First-principles data

Formula	Space group	Theory	Remark	Mixing energy relative to Pt2Si and Ni2Si in the I4/mmm structure [meV atom⁻¹]
Ni3Pt5Si4	I-42m	PET-OMat-S (machine-learned potential)	doubtful	-18.31
tetragonal Ni5Pt3Si4	I-42m	PET-OMat-S (machine-learned potential)	doubtful	-25.51